{"compound": "4H-SiC", "space_group": "P63mc", "system": "vacancy of C next to a vacancy of Si, 4H polytype, charge -3, spin 1/2, on the hexagonal site of C and the quasi-cubic site of Si, about Cs symmetry, nucleus: C with 4 Si at 1.87 to 1.91 Å, 1.87 Å from the atom with the most spin", "method": "r²SCAN on HSE06 geometries", "remark": "in a test radical the isotropic part was over 25% off the all-electron value", "¹³C Fermi contact term a [MHz]": 13.0, "¹³C anisotropic hyperfine parameter b (A∥ = a + 2b) [MHz]": 3.30}
{"compound": "C", "space_group": "Fd-3m", "system": "O on C's site next to a vacancy of C, charge -1, spin 3/2, about Cs symmetry, nucleus: C with 4 C at 1.54 to 1.55 Å, 6.1 Å from the atom with the most spin, mean of 2 alike", "method": "DD-PBE0 on HSE06 geometries", "remark": "the ground state is unsure", "¹³C Fermi contact term a [MHz]": 10.3, "¹³C anisotropic hyperfine parameter b (A∥ = a + 2b) [MHz]": 1.36, "∫(ρ↑ − ρ↓) dV over the atom's Voronoi cell [electrons]": 0.031}